Calculated properties

formula & system & method & remark & closest O-W approach [Å] & net Bader charge of the O solute atom [e] & extra boundary-normal displacement of the grains compared with the clean boundary (positive = expansion) [Å] \\
\hline
O at the Σ7(321)[$\bar{1}$11] symmetric tilt GB in bcc W & interstitial solute, 5.32×10¹⁴ atoms/cm² & r2SCAN & the solute changed the boundary's structure & 2.08 & -1.24 & 0.30 \\